Calculations on PbHfO2S (P4/mmm) (at 3 GPa) with hybrid DFT (HSE06) yield a calculated band gap of 1.9 eV.
Calculations on T2-MgAl2C2 (P-3m1) (-2.4% biaxial strain in the (11-20) plane, other dimensions held) with DFT (LDA) yield an energy relative to the unstrained cell of 14.98 meV/atom and a mean in-plane stress, positive in tension of -9.334 GPa.
Calculations on beta-Sn3N4 with DFT (r2SCAN) (remark: doubtful) yield a hole mass (harmonic mean over directions) of 2.652 m_e.
With GFN1-xTB (tight binding), we obtain for W2S3Se (Cm) (-1% uniaxial strain along [010]) a calculated band gap of 1.6 eV.
With PBE+D3(BJ), we obtain for InGaS2 (R3m) (on the lattice of InGaSe2) an elastic constant C33 of 6.29 GPa, an elastic constant C44 of 5.57 GPa and a Poisson's ratio (Hill average) of 0.127.
With SCAN, we obtain for TiVO4 (Pmn2_1, No. 31) a largest spin moment on one atom of 0.932 μB.
Calculations on PtSi (P63/mmc) with revPBE yield a density of states within about 0.2 eV of the Fermi level of 0.360 states/eV per atom and a mean Fermi velocity of 8.959 10⁵ m/s.
With DFT-PBE, we obtain for LaLuO3 (P3m1, No. 156) a formation energy of -3.5 eV/atom.